## Cs$_{2}$NiPuO$_{6}$ (space group No. 164)
r²SCAN+U results
abs(C$_{Q}$) for Ni: 2.92 MHz
highest nuclear quadrupole resonance frequency of nickel: 1.46 MHz
principal component of the electric field gradient at the oxygen site: 8.09 ×10²¹ V/m²
asymmetry parameter of the electric field gradient at O: 0.62
abs(C$_{Q}$) for O: 5.01 MHz
highest nuclear quadrupole resonance frequency of oxygen: 1.41 MHz